| formula | symmetry | functional | result |
|---|---|---|---|
| Tl2Hg3S4 | C2 | r2SCAN+rVV10 | calculated smallest valence-to-conduction band separation at the same k-point 1.89 eV |
| SrSnP | P4/nmm | PBE | magnetic moment 0.00 μB per atom |
| KMnGa2As | P4/nmm | PBE | magnetic moment 0.00 μB per atom |
| MnGaAsTe | P-4m2 | r2SCAN | highest magnetic moment on any atom 3.94 μB; volume magnetization μ_0M 0.01 T; absolute value of the spin polarization at E_F 43 %; ferromagnetic stabilization energy relative to the lowest competing magnetic order -360 meV per magnetic atom |